Calculated properties

1. oxygen on Ru(0001) at +2% strain, after 10 L of O2 at 450 K: PET-MAD (a learned potential) differential O adsorption energy at the final coverage -2.79 eV, average E_ads of O -3.38 eV
2. interfacial potassium migration via the Si⁰-Si²⁺-O route in Si(001)/SiO₂ (structural model A, entry 12, d_Si-Si = 2.33 Å, θ_Si-O-Si = 138°): PET-MAD (a learned potential) E_final − E_initial for the jump -2.42 eV, migration barrier Em 0.0433 eV
3. a (10-11) grain boundary in Ru with O in hole 1, in a 2-fold cell: LDA (SIESTA, on a learned potential's structure, single-ζ) area-specific resistance (ASR) 0.5587 fΩ m²
4. Pb hopping along O-Si⁴⁺-O at a Si(110)/SiO2 interface, model A (around 4: Si-O-Si 128° and 177°) at -9.0% strain: PET-MAD (a learned potential) formation energy referenced to the atom in crystalline Si 0.679 eV, E_final − E_initial for the jump -1.50 eV